DFT results

Q: What does DD-RSH-CAM give for neutral interstitial H in barium indate in Pmm2 (cell size N_atoms = 36)?
A: The calculated gap between filled and empty levels is 1.423 eV, the net spin moment of the cell is 1 μB and the largest spin moment on one atom is 0.177 μB.

Task: estimate the r²SCAN-L result for Pt5S4Se6 in P-3m1.
Answer: calculated gap between filled and empty levels 0.171 eV

Task: estimate the DFT-HSE06 result for neutral antisite As on the In sublattice in In2GaBAs4 in Pmm2 (cell size N_atoms = 32).
Answer: calculated gap between filled and empty levels 0.000 eV

Q: What does DFT-HSE06 give for a neutral missing P atom (site 2 of 6) in In8P6AsSb in Pm (cell size N_atoms = 32)?
A: The calculated gap between filled and empty levels is 0.000 eV.

Task: estimate the DFT-HSE06 result for Au incorporated on the Mg sublattice in Mg2GaSbN4 in Pmn2_1 (1 in every 8 substituted).
Answer: calculated gap between filled and empty levels 1.143 eV, net spin moment of the cell 1 μB and largest spin moment on one atom 0.312 μB

Task: estimate the DD-RSH-CAM result for Si incorporated on the P sublattice in ferroelectric KDP (1 in every 4 substituted).
Answer: calculated gap between filled and empty levels 6.289 eV, net spin moment of the cell 1 μB and largest spin moment on one atom 0.460 μB

Q: What does DFT-HSE06 give for a neutral missing Sb atom (site 1 of 7) in InGa6Sb7 (indium gallium antimonide) in P1 (cell size N_atoms = 28)?
A: The calculated gap between filled and empty levels is 0.000 eV.

Q: What does DFT-PBEsol give for a neutral missing Sb atom (site 1 of 4) in CdIn4Sb4Se in Cm (cell size N_atoms = 30)?
A: The calculated gap between filled and empty levels is 0.000 eV.

Task: estimate the TASK result for neutral interstitial Cu in LaMnSbO6 in P312 (cell size N_atoms = 27).
Answer: calculated gap between filled and empty levels 0.000 eV

Task: estimate the DFT-PBEsol result for I substituting for Te (site 1 of 3) in Hg6SeTe5 in P2 (1 in 10).
Answer: calculated gap between filled and empty levels 0.000 eV

Task: estimate the r²SCAN+rVV10 result for a neutral missing Sn atom (site 1 of 2) in TiSn4Se10 (titanium tin selenide) in P-3m1 (cell size N_atoms = 45) (remark: doubtful: the cell's symmetry or starting geometry may have kept it from a lower structure).
Answer: calculated gap between filled and empty levels 0.000 eV

Task: estimate the DFT-HSE06 result for Ir incorporated on the Mg sublattice in antifluorite magnesium silicide (1 in every 32 substituted) (remark: doubtful: a hybrid seldom loses a moment, so this one has probably kept a false state from its start).
Answer: calculated gap between filled and empty levels 0.000 eV, net spin moment of the cell 0.000 μB and largest spin moment on one atom 0.000 μB